α-cristobalite SiO2(101) with single silanols (one OH per surface Si) at 4.9 per nm², reaction O-Co(iPr-amd)* + H2O + H2O → O-Co(OH)* + HiPr-amd + H2O (co-reactant's ligand exchange; following O-H* + Co(iPr-amd)2 → O-Co(iPr-amd)* + HiPr-amd; the grafted Co is bonded to one O and one OH of the surface; iPr-amd = N,N'-diisopropylacetamidinato), 1.63 nm² simulation cell / RPBE//r2SCAN+rVV10 (remark: r2SCAN+rVV10 missed its lab check on barriers; the reference surface isn't in its lowest form; the reference surface relaxed to a lower form) / activation energy from the adsorbed state 0.29 eV / ΔE_TS with reactants at infinite separation as reference -0.23 eV / ΔE‡_rev (adsorbed products) 0.39 eV / ΔE‡_overall, largest rise from any state to a subsequent one, desorption step included 0.54 eV
clean Ge(001)-(2×1) apart from the reaction site, reaction F* + H* → HF(g) (recombinative desorption) at neighbouring atoms of two dimers in one row (Ge-F and Ge-H), 2.56 nm² simulation cell / rev-vdW-DF2//r2SCAN+rVV10 (remark: r2SCAN+rVV10 missed its lab check on barriers) / forward activation energy 1.39 eV / ΔE‡_rev (adsorbed products) 0.43 eV
hydrogen-terminated Si(001)-2×1 surface, reaction CH3(g) + H* → CH4(g) (abstraction by a radical) at a surface Si atom, computational cell spanning 2.36 nm^2 / RPBE//r2SCAN+rVV10 (remark: r2SCAN+rVV10 missed its lab check on barriers) / activation energy from the adsorbed state 0.00 eV / saddle-point energy relative to the reactant asymptote 0.07 eV / ΔE‡_rev (adsorbed products → TS) 1.25 eV / effective activation barrier E_eff (maximum height of any state above any preceding state, desorption included) 0.07 eV
β-Si3N4(0001) surface with 6.0 NH2 and 6.0 NH groups per nm², etch step (*N)2(*NH)SiF + HF(g) → (*N)2SiF2···*NH2 (HF adding across the Si-N back bond (to *NH)), in-plane supercell area: 1.50 nm2 / r2SCAN+rVV10 (remark: this method missed its lab check on barriers) / activation energy from the adsorbed state 1.38 eV / saddle-point energy relative to the separated reactants 0.56 eV / activation barrier in the reverse direction 0.45 eV